Crystal & Symmetry & System & Functional & Remark & Result \\
\hline
gas-phase reaction Hf(NH2)3Cl + NH3 → Hf(NH2)4 + HCl & - & - & CCSD(T)//ωB97X-D3(BJ) & the same calculation in ωB97M-V missed its lab check on transition metals' reaction enthalpies & heat of reaction ΔH at 298 K 107.0 kJ mol⁻¹ \\
intermediate of the gas-phase ligand exchange Pt(CH3)2(cod) + SiH2I2 → Pt(CH3)(cod)I + SiH2ICH3 & - & singlet, whose only reacting bonds are the old Pt-C and the new Pt-I; cod: 1,5-cyclooctadiene & ωB97M-V//ωB97X-D3(BJ) & not checked against measurements & relative enthalpy at 298 K (vs. separated reactants) -26.2 kJ mol⁻¹ \\
Si-N cleavage reaction in silicon nitride wet etching by aqueous OH⁻ (model cluster Si(OH)3-NHSiH3) & - & extra explicit waters: 4, etchant: 1 M, mechanism: associative & PBE0-D3(BJ)/SMD//B3LYP-D4 & this method missed its lab check & ΔGRC relative to isolated reactants (T = 25 °C) -21.2 kJ mol⁻¹; G(TS1) − G(separated reactants) for Si–O bond formation with H transfer at 25 °C 43.2 kJ mol⁻¹; G_rel of the 1st intermediate (adduct, T = 25 °C, referenced to separated reactants) 17.0 kJ mol⁻¹; ΔG(separated reactants → TS2) at 25 °C (H transfer) 42.8 kJ mol⁻¹; Gibbs free energy of the second intermediate (adduct) relative to the separated reactants at 25 °C 29.8 kJ mol⁻¹; Gibbs free energy change from the separated reactants to the product complex at 25 °C -46.8 kJ mol⁻¹ \\
free-standing (10-10)-cut membrane of corundum-structured Ga2O3 (R-3c) comprising 9 cationic layers & - & clean slab, indexed to a 5.0 × 5.0 × 13.4 Å bulk cell & r²SCAN+rVV10 & not checked against measurements & d_1,2 (cation layers numbered from the surface, mean of both surfaces) 1.126 Å; d_2,3 (cation layers numbered from the surface, mean of both surfaces) 1.634 Å; d_3,4 (cation layers numbered from the surface, mean of both surfaces) 1.375 Å; d_4,5 (cation layers numbered from the surface, mean of both surfaces) 1.458 Å \\
amorphous InGaO_x (In/Ga = 2/1) & - & O atom (of a hydroxyl; neighbours In at 2.15 Å (which has 5 O), In at 2.30 Å (7 O), In at 2.56 Å (7 O); H at 0.967 Å; 0.97 Å from the defect) at interstitial H (charge -1; as a hydroxyl; nearest metals In at 2.6 Å, In at 2.6 Å, Ga at 2.8 Å, Ga at 2.9 Å and In at 2.9 Å) & LAK ΔSCF on r²SCAN geometries & a learned potential made the glass; it may ionize in a larger cell; metals trap two of the electrons, and in HSE06 such forms are almost never as stable as charge +1; includes a lasting rearrangement of the glass; without the cell's charged background, about 0.2 eV higher per unit of positive charge & ΔEB(O 1s) with respect to the pristine-film O average 0.77 eV \\
adsorbed N2 on a bare monoclinic HfO2 (001) surface & - & molecular adsorption, coverage 0.95 nm⁻² & r²SCAN+rVV10 & the surface is metastable, as it has a lower form & sum of the net atomic Bader charges over the adsorbate -0.02 e; adsorption-induced change in vacuum level, ΔE_vac -0.27 eV \\
amorphous InGaO_x (In/Ga = 1/5) & - & Ga atom (bonded to 5 O; 2.71 Å from the defect) at interstitial H (charge -1; as a hydroxyl; nearest metals Ga at 2.6 Å, Ga at 2.6 Å, Ga at 2.7 Å, Ga at 2.8 Å and Ga at 3.0 Å) & r2SCAN & such values missed their lab check; a learned potential made the glass; metals trap two of the electrons, and in HSE06 such forms are almost never as stable as charge +1; includes a lasting rearrangement of the glass & C_Q (e²qQ/h) of ⁷¹Ga -15.4 MHz; ηQ 0.56 \\
β-Si3N4(0001) carrying 6.0 F nm⁻² and 6.0 NH nm⁻² & - & N atom (in C2H6N; bonded to 2 C, and to Si of the surface) of reacted Zr(NMe2)4 (split into C6H18FN3Zr (with F from the slab, with no bond to the surface) and C2H6N (on Si)), areal coverage of 0.67 per square nanometer & HSE06 ΔSCF on r²SCAN+rVV10 geometries & its lab check passed, but had no case like this; other products may be lower & N 1s binding energy (referenced to the vacuum level of the adsorbate-free surface, calibrated to one measured line) 403.83 eV; ΔBE(N 1s) vs. the substrate peak 1.04 eV \\
amorphous In-Zn oxide (In:Zn = 5:1) & - & O vacancy holding one H (charge 0; as H on metal; the missing O was bonded to 3 In; nearest metals In at 2.1 Å, In at 2.1 Å, In at 2.2 Å, In at 3.1 Å and Zn at 3.5 Å) & HSE06 & not checked against measurements; a learned potential made the glass; the structure isn't a minimum in HSE06; a separate and much higher structure than the next lower charge's; it may ionize in a larger cell & excess energy over the mean of the next higher and next lower charge states (positive means never the ground state) 2.51 eV \\
gas-phase ion-pair formation e⁻ + VHEt3 → VHEt2⁺ (rearranged) + C2H5⁻ + e⁻ & - & - & CCSD(T)//ωB97X-D3(BJ) & not checked against measurements; some of this molecule's thresholds have a large triples correction; a ground state's spin is unsure & thermodynamic threshold energy at 0 K 8.90 eV \\
initially bare GaN(10-10), after replacing 3.0 N per nm² by 3 F each & - & 0.99 nm² supercell & rev-vdW-DF2//r²SCAN+rVV10 & - & vacuum potential energy step change from the unmodified surface, relative to the deep-slab potential 3.10 eV \\
sphalerite (zinc sulfide) & - & titanium on the zinc site, ground-state structure at each charge state q & DD-r²SCAN & not checked against measurements & relaxation volume for q = +1, EF at the VBM 8.7 Å³; relaxation volume in charge state +1 with the Fermi level at the conduction band minimum 18.6 Å³; lower bound over defect orientations of the formation energy change per unit tensile biaxial strain in the (001) plane, charge +1, Fermi level at VBM -42 meV/%; max. slope of formation energy vs. (001) biaxial tensile strain across orientational variants of the defect, q = +1, EF = VBM -21 meV/%; dE_f/dε for uniaxial stress ∥ [110] (ε > 0 in tension, q = +1, EF = E_VBM, min. over orientations) -21 meV/%; maximum strain derivative of the defect formation energy over orientations, uniaxial tension along [110], charge state +1, Fermi level at the VBM -11 meV/% \\
wurtzite ZnO & P63mc & Na on Zn's site next to a vacancy of O, net spin 0 μB at charge +1 and 1 μB at charge 0 & HISS & one charge is never the lowest (negative U); such values missed their lab check & optical ionization energy (vertical) for electron detrapping from charge 0 1.82 eV; vertical emission energy for radiative capture of a hole by the defect in charge state 0 1.64 eV \\
HF-dosed m-WO3(001), initially clean, at an uptake of 5.5 HF nm⁻² & - & removal of one surface atom as WO2F2(g), 1.08 nm² supercell & RPBE//r²SCAN+rVV10 & not checked against measurements; an upper bound & energy required for removal at the least strongly held site found, any ligands being taken from the surface 1.25 eV \\
anatase TiO2 (I41/amd) with F on 3.12% of the O sites (1.8×10²¹ cm⁻³) & - & periodic array of neutral dopants, at the undoped r2SCAN lattice, no spin-orbit coupling & HSE06 on r²SCAN geometries & this method missed its lab check & optical effective mass of the undoped host in the rigid-band approximation at the same electron concentration 1.01 mₑ; ħω_p (unscreened, undoped host in the RBA, equal electron density) 1.58 eV \\
gas-phase reaction SiBr3OCH3 + CH3OH → SiBr2(OCH3)2 + HBr & - & - & transition-state theory with Eckart tunneling on PBE0-D3(BJ)//ωB97X-D3(BJ) & the same calculation in ωB97M-V missed its lab check on rates & log10(k∞/cm³ molecule⁻¹ s⁻¹) at 100 °C -22.6; log10(k∞/cm³ molecule⁻¹ s⁻¹) at 200 °C -21.0; log10(k∞/cm³ molecule⁻¹ s⁻¹) at 300 °C -20.0; log10(k∞/cm³ molecule⁻¹ s⁻¹) at 400 °C -19.2 \\